DFT results

| Crystal | Case | Method | Unit-cell edge length a [Å] | Unit cell dimension b [Å] | Vertical height h between the lowest and highest atoms [Å] | Mean dopant–neighbour distance over the 6 closest atoms [Å] | Relative change in area per atom [%] |
|---|---|---|---|---|---|---|---|
| Pt4S3Se5 | In substituting for Pt (site 3 of 4) in a sheet, 1 in 12 | r2SCAN | 3.626 | 12.66 | 2.990 | 2.711 | 0.056 |